Q: What does r2SCAN+D3(BJ) give for GeSiC (space group Ima2)?
A: The volume is 13.4 Å³/atom.